Calculated properties

Task: estimate the LDA result for elpasolite Cs2NaScF6 (space group Fm-3m).
Answer: maximum phonon frequency at Γ (simulation cell) 499.2 cm-1

Task: estimate the PBE result for a (0001) film of AuAg3 (about 10 Å thick, with Cu for the outermost Ag).
Answer: calculated bandgap 0.0 eV

Task: estimate the r2SCAN result for a neutral Zn vacancy (V_{Zn}) in trigonal ZnCd2MgS4 (space group P3m1, no. 156) (32 atoms per supercell).
Answer: mean outward NN displacement Δr around the defect 0.163 Å and maximum displacement of a host atom from its unrelaxed position 0.283 Å

Task: estimate the HSE06 result for a Pb atom occupying a Ga lattice site (Pb_{Ga}) in tetragonal AlGa2ScN4 (space group P-42m, no. 111) (1/8 substitution).
Answer: calculated largest eigenvalue gap in the neighborhood of the Fermi level 1.801 eV, calculated energy of the lowest unoccupied state relative to the highest occupied state 0.479 eV, total magnetic moment per cell 0.988 Bohr magnetons and largest atomic spin magnetic moment 0.149 Bohr magnetons